Simulation summary

When a Si vacancy near the interface of nitrided SiO2 on the polar faces of 4H-SiC (1.3 Å into the 4H-SiC from interface 2, the C face, (000-1), of 4H-SiC against nitrided SiO2, at a site bonded to 2 C + 2 N) is calculated with HSE (remark: one site in one model; a metastable level; the defect moves or rebonds away from this site; includes a wider rearrangement of the stack; not converged with the cell's size; this method missed its lab check), the E_opt(+2 → +1) above EV of 4H-SiC is 2.20 eV, the relaxation energy after the vertical transition from charge +2 to +1 is 0.55 eV, the E_opt(+1 → +2) above EV of 4H-SiC is 1.04 eV, the relaxation energy after the vertical transition from charge +1 to +2 is 0.61 eV and the ΔQ (+2/+1) is 1.0 amu^½ Å.